Calculated properties

Bi2 K1 Mg2 Rb1 [P4mm]
functional: PBEsol
volume: 34 Å³ per atom

C1 Si3 [Pmn2_1], under biaxial strain of -0.5% in the (100) plane
functional: PBEsol
remark: doubtful
electron-phonon coupling constant λ: 0.335
electrons' mean free path at 300 K: 10.81 nm

B5 Bi1 P3 Sb1 [R3m]
functional: r2SCAN
density of states within about 0.2 eV of the Fermi level: 0.068 states/eV per atom

Ca4 Ni1 Ru3 Zn2 [Cm]
functional: PBEsol
density of states within about 0.4 eV of the Fermi level: 0.630 states/eV per atom
shear modulus (Hill average): 37.23 GPa
Young's modulus (Hill average): 96.86 GPa
highest zone-centre vibration of the computed cell: 252.4 cm⁻¹
energy of mixing from Ca2ZnNi2 and Ca2ZnRu2 in the Immm structure: 29.3 meV/atom
Poisson's ratio (Hill average): 0.301